{"formula": "H-capped Si(111) with H bonded 1:1 to the top-layer Si atoms", "case": "C atom (in C5H9O2; bonded to 2 C and O) of reacted acetylacetone (enol) (turned into C5H9O2 (with H from the slab, on Si)), surface concentration Γ = 0.87 nm⁻²", "xc": "r2SCAN+rVV10", "remark": "other products may be lower", "shortest C-C bond distance [Å]": 1.34, "upper end of the C–C bond-length range [Å]": 1.49, "C–O bond length [Å]": 1.36, "vertical distance above the highest heavy atom of the adsorbate-free surface [Å]": 3.6}